First-principles data

r2SCAN+rVV10 gives SrV₃NSe₄ (C2/m) a formation energy of -1.31 eV atom⁻¹. DFT (r2SCAN) predicts that Li2Zn3P2H2 (P-3m1) has a net magnetic moment μ of 0.00 Bohr magnetons per atom.